Simulation summary

At the r2SCAN+rVV10 level, a-C65Si35 (density 2.189 g/cm³) (remark: a learned potential made the glass) shows a modulus of elasticity of 165.415 GPa, a bond length (mean) of 1.799 Å, an E_form of 0.498 eV per atom and a pressure (p) of -2.455 GPa.
According to r2SCAN+rVV10, amorphous C80H20 at 2.310 g/cm³ (remark: a learned potential made the glass) has a modulus of elasticity of 290.684 GPa, a CN_avg of 3.353, a bond length (mean) of 1.476 Å, an E_form of 0.397 eV per atom and a pressure (p) of 7.277 GPa.
According to r2SCAN+rVV10, a-H29Si71 (density 2.209 g/cm³) (remark: a learned potential made the glass) has a modulus of elasticity of 87.658 GPa, a bond length (mean) of 2.328 Å, an E_form of 0.238 eV per atom and a pressure (p) of 4.297 GPa.
At the r2SCAN+rVV10 level, a-C63H14N7Si16 (density 2.438 g/cm³) (remark: a learned potential made the glass) shows a modulus of elasticity of 224.431 GPa, a CN_avg of 3.379, a bond length (mean) of 1.619 Å, an E_form of 0.218 eV per atom and a pressure (p) of 3.099 GPa.
At the r2SCAN+rVV10 level, a-C64Si19B17 (density 2.982 g/cm³) (remark: a learned potential made the glass) shows a modulus of elasticity of 372.424 GPa, a bond length (mean) of 1.705 Å, an E_form of 0.464 eV per atom and a pressure (p) of 10.136 GPa.
According to r2SCAN+rVV10, a-H33N17Si50 (density 1.855 g/cm³) (remark: a learned potential made the glass) has a modulus of elasticity of 59.753 GPa, a bond length (mean) of 2.103 Å, an E_form of -0.181 eV per atom and a pressure (p) of -0.897 GPa.
According to r2SCAN+rVV10, a-B52C6H27N15 (density 1.741 g/cm³) (remark: a learned potential made the glass) has a modulus of elasticity of 115.181 GPa, a CN_avg of 4.484, a bond length (mean) of 1.668 Å, an E_form of -0.263 eV per atom and a pressure (p) of 1.307 GPa.
According to r2SCAN+rVV10, a-Si86N14 (density 2.344 g/cm³) (remark: a learned potential made the glass) has a modulus of elasticity of 122.926 GPa, a CN_avg of 3.827, a bond length (mean) of 2.236 Å, an E_form of 0.009 eV per atom and a pressure (p) of -1.501 GPa.
At the r2SCAN+rVV10 level, amorphous C63H22Si8N7 at 1.987 g/cm³ (remark: a learned potential made the glass) shows a modulus of elasticity of 134.186 GPa, a CN_avg of 3.179, a bond length (mean) of 1.532 Å, an E_form of 0.174 eV per atom and a pressure (p) of 0.817 GPa.
According to r2SCAN+rVV10, a-B49C30H21 (density 2.395 g/cm³) (remark: a learned potential made the glass) has a modulus of elasticity of 313.561 GPa, a CN_avg of 4.746, a bond length (mean) of 1.665 Å, an E_form of 0.287 eV per atom and a pressure (p) of 13.947 GPa.
According to r2SCAN+rVV10, amorphous B49H28C23 at 1.775 g/cm³ (remark: a learned potential made the glass) has a modulus of elasticity of 144.168 GPa, a CN_avg of 4.828, a bond length (mean) of 1.704 Å, an E_form of 0.134 eV per atom and a pressure (p) of 0.573 GPa.
At the r2SCAN+rVV10 level, a-Si44C26O6H24 (at.%, density 2.116 g/cm³) (remark: a learned potential made the glass) shows a modulus of elasticity of 96.816 GPa, a bond length (mean) of 1.945 Å, an E_form of -0.121 eV per atom and a pressure (p) of -2.474 GPa.